Calculated properties

r2SCAN run on hcp Ru (11-24)[1-100] symmetrical tilt grain boundary containing B, 1.55 solute atoms/nm² (remark: this method missed its lab check) finished: impurity segregation energy at its preferred segregation site, relative to its preferred site in bulk ruthenium (negative if bound) = -2.31 eV